Calculated properties

When Sn2TiLu3N2 (P3m1) is calculated with rev-vdW-DF2 (remark: doubtful: it includes the strain energy of another functional's geometry), the E_f is -1.22 eV atom⁻¹.